formula; case; theory; remark; Bader charge on the reacting Hf atom in the transition state [e]; Bader charge on the reacting F atom in the transition state [e]; Bader charge on the reacting Si atom in the transition state [e]; Bader charge on the reacting H atom in the transition state [e]
fluorinated monoclinic HfO2(-111), with 18.3 F per nm²; ligand transfer F* + SiH4 → H* + SiH3F, which hands H to a top Hf atom (originally bonded to 5 F and 3 O), 1.31 nm² cell; r2SCAN+rVV10; "the starting site has a lower form; the surface is metastable, as it has a lower form"; 2.74; -0.82; 2.89; -0.60